Simulation summary

W2MoVTe8 (space group P3m1) (-1.5% biaxial strain in the (0001) plane) was studied in r2SCAN+rVV10, where its net magnetic moment μ equals 0.08 μ_B/atom.
intermetallic Co3Au3In2 (space group Pm, #6) was studied in HSE06, where its electronic density of states near the Fermi level (within about 0.4 eV) equals 0.283 states/eV per atom and its maximum site-projected spin moment equals 1.960 μ_B.